Compound & Symmetry & System & Theory & Remark & Result \\
\hline
rock salt ZnO & - & stress-free & r2SCAN & - & cell length a 4.267 Å \\
Mo atom occupying an Ta site in amorphous TaN & - & mean over sites & PBEsol on r2SCAN geometries & not checked against measurements; a learned potential made the glass & substitutional defect formation energy (bulk Mo and bulk Ta reservoirs) 1.15 eV \\
molybdenum silicide (MoSi$_2$) & I4/mmm, tetragonal & substrate-free layer, 0.59 nm thick, parallel to the (101) plane, 6 atomic layers, both faces Si-terminated and cut 0.99 Å above the next Mo layer, with 7.4 Cl atoms/nm² adsorbed in an ordered layer on the top face, 300 K, current along [010] & PBEsol on rescaled r2SCAN geometries & not checked against measurements; the adsorbed atoms are so close that they probably repel and overlap & ballistic conductance per unit width 2.98 G₀/nm; ballistic electrical conductance divided by cross-section area 0.391 ×10¹⁵ S/m²; Sharvin conductance per unit area relative to the bulk value 3.32; conductivity ratio σ/σ$_{bulk}$ assuming equal, constant relaxation times 2.43; fraction of the adsorbate-free film's ballistic conductance along the same lattice direction 0.581 \\
amorphous Al$_2$O$_3$ with 7.2×10¹⁴ OH/cm² & - & reaction CHO2* + H* → H2 + CO2* at a full inhibitor layer of HCOOH (bound by HCOOH + OH* → CHO2* + H2O; 4.5 per nm²), 1.11 nm² cell & transition-state theory on optB88-vdW//r2SCAN+rVV10 & r2SCAN+rVV10 missed its lab check on layers' densities and losses; one patch of a glass that a learned potential made; the initial surface has a lower form; the slab has a lower form; with estimated vibrations & log10 k$_{fwd}$ (k$_{fwd}$ in s⁻¹) at 250 °C -3.0 \\
SiH3 adsorbed on Si-terminated TiSi(210) (axes b < c < a) & - & - & rev-vdW-DF2 & this method missed its lab check & formation energy relative to SiH$_4$(g) and H$_2$(g) -0.96 eV \\
homogeneous gas reaction in which Nb(CH$_3$)$_3$Cl$_2$ and SiH$_2$Cl$_2$ swap ligands to yield Nb(CH$_3$)$_2$Cl$_3$ and SiH$_2$ClCH$_3$ & - & - & r2SCAN-D4//ωB97X-D3(BJ) & not checked against measurements & ΔH of reaction at 298 K -67.7 kJ mol⁻¹ \\
gas-phase dissociative ionization e⁻ + GaMe2(OEt) → GaMe(OEt)⁺ + CH3 + 2 e⁻ & - & - & CCSD(T)//ωB97X-D3(BJ) & not checked against measurements & thermochemical onset at 0 K 9.68 eV \\
A-type La$_2$O$_3$ & - & point defect B$_{\mathrm{i}}$ & r2SCAN with HSE06 band edges & a lower state may be missing; such peaks were too low in GaN & emission peak energy for radiative hole capture in charge state -1 2.94 eV \\
gas-phase dissociative ionization e⁻ + Zn(NHtBu)2 → Zn(NHtBu)⁺ + NHtBu + 2 e⁻ & - & - & ωB97M-V//ωB97X-D3(BJ) & not checked against measurements & thermochemical onset at 0 K 10.83 eV \\
a-In–Ga–Zn–O with cation ratio In:Ga:Zn = 1:1:4 & - & O atom (bonded to 4 Zn; 3.18 Å from the defect) at an O vacancy holding one H (charge +1; as H on metal; the missing O was bonded to 1 Ga and 2 Zn; nearest metals Ga at 1.7 Å, Zn at 1.9 Å, Zn at 2.9 Å, Ga at 3.4 Å and Zn at 3.4 Å) & r2SCAN & not checked against measurements; a learned potential made the glass; without the cell's charged background, about 0.2 eV higher per unit of positive charge; with the core hole its sign may differ & ΔE$_B$(O 1s, initial state) with respect to the pristine-film O average 0.11 eV; O 1s binding energy shift in the initial-state approximation, relative to the same atom without the defect 0.10 eV \\
Mg at the Σ5 (210)[001] symmetric tilt grain boundary in fcc Rh & - & substituting for Rh, 1.24 solute atoms per nm² & LAK + Landauer transport & the same calculation in r2SCAN missed its lab check on pure metals' clean boundaries; may not be converged & segregation-induced change in GB specific resistance 0.067 fΩ m²; AR 0.368 fΩ m²; electron reflection coefficient R (mean) 46.6 %; area-normalized Landauer conductance 1.266 ×10¹⁵ S/m² \\
benzaldehyde adsorbed on TiN(111), with a full layer of O in the places of the next N & - & coverage 1.08 per nm², intact & vdW-DF2 & an idealized termination; a bond of the surface opens & shortest O_ads–Ti_surf bond distance 1.95 Å \\
monoclinic HfO$_2$ & - & Al$_{\mathrm{Hf}}$-H$_{\mathrm{i}}$ complex, net spin 1 μB at charge +1 and 0 μB at charge 0 & DD-r2SCAN & the same atoms are lower as another defect; from an extrapolated curve; such values missed their lab check & reorganisation energy λ for q = +1, starting at the q = 0 equilibrium geometry 1.17 eV; HR factor, q = +1, starting at the q = 0 geometry 35 \\
bare Cu(100) & - & ordered monolayer of the alkyne C14H26 (R-C≡CH → RCC* + ½ H2, R = dodecyl), 4.51 molecules per nm², 2 per cell & BEEF-vdW on rev-vdW-DF2 geometries & this kind of calculation missed its lab check; such changes were mostly too negative & coating-induced work function change -1.62 eV \\
gaseous Cu(acac)(PF3)⁻ & - & doublet, anion of: (acetylacetonato)(trifluorophosphine)copper & ωB97X-D3(BJ) & - & zero-point vibrational energy 3.273 eV \\
the gas-phase dissociation Mo(EtCp)(NO) → Mo(EtCp) + NO & - & - & r2SCAN-D4//ωB97X-D3(BJ) & not checked against measurements; a ground state's spin is unsure & bond dissociation energy D_0 3.85 eV \\
layer of adsorbed CH$_3$ on β-Mo$_2$N(001) with mixed Mo/N termination & - & 1.08 nm² cell & optB88-vdW//rev-vdW-DF2 & not checked against measurements; the surface itself rearranges; at best metastable in rev-vdW-DF2; lies above a mixture of thinner and denser layers in rev-vdW-DF2 & average chemisorption or physisorption energy per adsorbate at 12.0 per nm², negative if bound -1.28 eV \\
Si_Zr in ZrSi$_2$(021) (Si termination, depth 4.3 Å) & - & axes c < a < b & rev-vdW-DF2 & - & signed vertical distance of Si above the clean slab's top atoms -4.03 Å; displacement Δr of Si from its nominal lattice site 0.70 Å; interatomic distance between Si and the closest other Si 2.37 Å; net charge on silicon (Bader partitioning) 0.06 e; maximum host-atom displacement 0.23 Å \\
RuO(CH3)F3 adsorbed on Ru(0001) & - & - & RPBE//rev-vdW-DF2 & the same calculation in rev-vdW-DF2 missed its lab check & formation energy referenced to solid Ru and gas-phase CH$_4$, HF, H$_2$O and H$_2$ 2.27 eV \\
the gas-phase reaction Ta(OMe)5 → TaH(OMe)4 + HCHO & - & - & transition-state theory on ωB97M-V//PBE0-D3(BJ) & not checked against measurements; the saddle lies below the separated products & log10(k∞/s⁻¹) at 200 °C -8.8; log10(k∞/s⁻¹) at 300 °C -4.9; log10(k∞/s⁻¹) at 400 °C -2.2 \\
Cp(ads) → cyclo[CCHCHCHCH](ads) + H(ads) on the Al-terminated (100) surface of RuAl & - & - & harmonic transition-state theory on RPBE//rev-vdW-DF2 & - & log10 of the forward rate constant in s⁻¹ at 200 °C -3.6; log10 of the forward rate constant in s⁻¹ at 300 °C -0.8; log10 of the forward rate constant in s⁻¹ at 400 °C 1.1; log₁₀(k_−1/s⁻¹), reverse step, per site with θ = 1 for each reacting adsorbate, T = 300 °C 2.6 \\
interstitial O at the coincidence interface of C54 TiSi2(001) with Ta-terminated WC-type TaN(0001) & - & one solute atom per 1.38 nm², matched at 7:19 surface cells, rotated by 4.2°, TaN strained by -1.2% and -1.8%, with a the shortest axis and c the longest & r2SCAN & not checked against measurements; an idealized interface, with no sites tried inside the TaN; the host has moments that may be an artifact & segregation energy at the most stable site, relative to an interstitial site in bulk TiSi$_2$ (negative = favourable) -2.44 eV \\
cuprite Cu$_2$O & - & point defect Mg$_{\mathrm{Cu}}$, in its lowest form at each charge & DD-r2SCAN & not checked against measurements & lowest principal value of the defect elastic dipole, q = +1, Fermi energy at the valence-band maximum (expansion positive) -10.3 eV; elastic dipole tensor, middle principal component, q = +1, E$_F$ at VBM, positive if the defect expands the lattice -9.0 eV; highest principal component of the elastic dipole tensor, P$_{max}$ (charge state +1, Fermi level at the valence band maximum, positive for expansion of the host) -7.6 eV \\
neutral Cl atom interacting with a neutral Pb atom in vacuum & - & lowest electronic state found, relative to the separate atoms & scalar-relativistic Hartree-Fock & not checked against measurements & two-body interaction energy at 0.7 Å separation 683.7 eV; two-body interaction energy at 0.8 Å separation 416.2 eV; two-body interaction energy at 0.9 Å separation 261.8 eV \\
the gas-phase dissociative ionization e⁻ + ZrCl3(OMe) → ZrCl3⁺ + OCH3 + 2 e⁻ & - & - & ωB97M-V//ωB97X-D3(BJ) & not checked against measurements & thermochemical onset at 0 K 12.83 eV \\
neutral Hf atom interacting with a neutral Ir atom in vacuum & - & lowest electronic state found, relative to the separate atoms & scalar-relativistic ωB97M-V & not checked against measurements & two-body interaction energy at 1 Å separation 271.7 eV \\
reaction RuI(CO)$_4$(g) + e⁻ → RuI(CO)$_3$(g) + CO⁺(g) + 2e⁻ & - & - & PBE0-D3(BJ)//ωB97X-D3(BJ) & not checked against measurements & thermochemical onset at 0 K 15.23 eV \\
ZrO$_2$:(La,Nb) in the polar Pca2₁ phase, on 12.5% and 12.5% of cation sites respectively & - & stress-free, one quasi-random Zr24La4Nb4O64 cell & r2SCAN+rVV10 & the polar phase is strongly distorted & density 6.041 g/cc \\
gas-phase dissociation MoO2Cl(OMe)⁺ → MoOCl(OMe) + O⁺ & - & - & ωB97M-V//ωB97X-D3(BJ) & not checked against measurements & energy change on dissociation at 0 K 9.07 eV \\
rock salt GaN with Ca on 8.33% of the cation sites and Ta on 4.17% of the cation sites & - & stress-free, one quasi-random Ga42Ca4Ta2N48 cell & r2SCAN+rVV10 & not checked against measurements & cell length a 4.288 Å \\
BPSG with an atomic ratio B:P:Si = 3:2:14 (modeled as Si$_{28}$B$_6$P$_4$O$_{75}$) & - & reaction Si-O + H2O → Si-OH + H-O of one molecule with one Si-O bond, at one 1.64 Å bond picked as typical, with the attacked Si bonded to 4 O, and the leaving O to 2 Si at an angle of 128° to the bond & rev-vdW-DF2 on r2SCAN+rVV10 geometries & barely checked against measurements; the glass is a bond-switching model; probably about 0.2 eV too low, to judge by coupled cluster on molecules; a higher saddle may lie on the way & relative TS energy ΔE$_{TS}$ (w.r.t. the gas-phase reactant and guest-free glass) 1.17 eV; barrier to reaction from the molecule's energetically most favourable state beside the bond 1.64 eV \\
β-Si3N4(0001) with 6.0 NH2 and 6.0 NH per nm² & - & band of the rock of NH2 bonded to Si (the higher in wavenumber of 2 such; 5 modes per cell) at the reacting site after the step N-MoF5* + N2H4 → N-MoF4(NHNH2)* + HF (earlier: MoF6 binds at N-H and loses F as HF; one surface proton had also moved), 1.5 nm² cell & PBEsol & not checked against measurements; the product may have lower forms; less sure, as it couples to atoms that were held & per-cell infrared absorption intensity for light polarized normal to the surface 9.1 km/mol \\